{"formula": "VSi3C4", "sg": "P3m1", "case": "(11-20) surface, 4.7 Å film", "xc": "DFT (PBE)", "D(E) averaged from about 0.2 eV below to about 0.2 eV above E_F [states/eV per atom]": 0.305, "maximum atom-resolved spin moment [μ_B]": 0.000}
{"formula": "α-cristobalite SiO2", "sg": "P41212", "case": "(001) surface, 8.9 Å film", "measured": "SiO2 (amorphous): ionisation energy = 9.4 eV", "xc": "TPSS", "ionization potential [eV]": 8.06}
{"formula": "ordered W0.5Mo0.5Se0.5Te1.5", "sg": "No. 156", "case": "neutral W_Se, 24-site supercell, all Δμ = 0 relative to the elemental phases", "xc": "rev-vdW-DF2", "defect formation enthalpy ΔH_f [eV]": 5.28}
{"formula": "C16 Zr2Fe(101) slab", "case": "d_slab = 10.4 Å", "xc": "r2SCAN meta-GGA", "E_surf [J m-2]": 1.93}
{"formula": "Sr2AgO4(001) slab", "sg": "No. 139", "case": "d_slab = 12.5 Å", "xc": "SevenNet-l3i5 (machine-learned potential)", "E_surf [J m-2]": 0.55}
{"formula": "K2Na2PCl", "sg": "No. 31", "xc": "PET-OMat-S (machine-learned potential)", "average volume per atom [Å³ per atom]": 29.7}
{"formula": "Hf2ZrS6", "sg": "No. 164", "case": "Cl_S (site 1 of 3), 1-in-24 replacement", "xc": "r2SCAN+D3(BJ)", "calculated largest E_g near the Fermi energy [eV]": 1.131, "calculated energy of the lowest unoccupied state relative to the highest occupied state [eV]": 0.000}
{"formula": "AlN", "sg": "Fm-3m", "case": "(001) surface, 6.1 Å film", "xc": "r2SCAN meta-GGA", "E_surf [J m-2]": 1.52}